{"compound": "DyMg2Rh3", "space_group": "P4/mmm, No. 123", "method": "r2SCAN", "density [g/cc]": 8.79, "E_compound − E_competing phases [meV atom⁻¹]": 38, "total density of states (TDOS) at EF [per eV per atom]": 0.40}